Computed values

| crystal | space group | system | functional | density of states within about 0.4 eV of the Fermi level [states/eV per atom] |
|---|---|---|---|---|
| Rh7Pt | Fm-3m | Ag substituting for Pt, 1 in 4 | optB88-vdW | 1.446 |
| GaLaNi | #194 | neutral Ga vacancy defect, 24-site supercell | DFT-r2SCAN | 0.896 |